DFT results

compound	symmetry	functional	remark	E_f [eV atom⁻¹]
Sn3S4Te2	P3m1	HSE06+D3(BJ)	doubtful: it includes the strain energy of another functional's geometry	-0.4
rhombohedral AuIn2Bi	R3m, no. 160	r²SCAN	-	-0.1
monoclinic Hf2TaTe6	C2/m, no. 12	BEEF-vdW	-	-0.6
tetragonal Fe5NiSi2	P-4m2, no. 115	GGA-PBEsol	-	-0.4
monoclinic La4CoPdSn8	Cm, no. 8	BEEF-vdW	doubtful: it includes the strain energy of another functional's geometry	-0.6
Cd3ZnS3Te	Amm2	HSE	doubtful: it includes the strain energy of another functional's geometry	-0.5
hexagonal TaPbSe2	P63/mmc, no. 194	BEEF-vdW	-	-0.6
Mn6SSeTe4	P3m1	MACE-MPA-0 (machine-learned potential)	-	-0.2
hexagonal BaTiAs2	P63/mmc, no. 194	vdW-DF2	-	-0.9
tetragonal Ag2AuSbTe4	I-42m, no. 121	BEEF-vdW	-	0.0
tetragonal Zr2Fe2GeSb	I-42d, no. 122	GGA-PBEsol	-	-0.4
tetragonal Hf8Ru3Pd	P4/mmm, no. 123	MS0	-	-0.5
rhombohedral Li2InBiCl6	R-3, no. 148	LDA	doubtful: it includes the strain energy of another functional's geometry	-1.4
tetragonal TlPbBr3	I4/mcm, no. 140	LAK	doubtful: it includes the strain energy of another functional's geometry	-1.2
monoclinic Ag5Se2Cl	C2/m, no. 12	rSCAN	doubtful: it includes the strain energy of another functional's geometry	-0.2
trigonal Ni5AgIn9	P31m, no. 157	WC	doubtful: it includes the strain energy of another functional's geometry	-0.1